First-principles data

At the vdW-DF-cx level, a two-dimensional crystal of Hf2ZrS6 [C2/m, No. 12] (2-layer-thick film) shows a computed minimum direct energy gap of 1.150 eV.